Calculated properties

Calculations on Ru(CH3C(O)CHC(CH2)O)(acac)2 adsorbed on Ru(10-11) (acac: acetylacetonate) with RPBE//rev-vdW-DF2 (remark: the same calculation in rev-vdW-DF2 missed its lab check; close to its periodic image, so may depend on the cell's size) yield an E_f (vs. Ru(s), CH4(g), H2O(g), H2(g)) of 19.09 eV.